Calculated properties

crystal & symmetry & functional & harmonic average of the effective mass of holes over crystal directions [m₀] \\
\hline
Ba4ZnO5 & I4 & r²SCAN & 1.560 \\